| crystal | system | method | remark | quadrupole coupling C_Q of ⁷¹Ga [MHz] |
|---|---|---|---|---|
| low-density amorphous InGaZnO4 (5.24 g/cm³) | Ga atom (bonded to 4 O; 3.35 Å from the defect) at an O vacancy holding two H (charge +2; as one H on metal and a hydroxyl; the missing O was bonded to 2 In and 2 Zn; nearest metals Zn at 1.9 Å, Zn at 2.0 Å, In at 2.3 Å, In at 2.7 Å and Ga at 3.5 Å) | HSE06 on r2SCAN geometries | such values missed their lab check; a learned potential made the glass | 12.6 |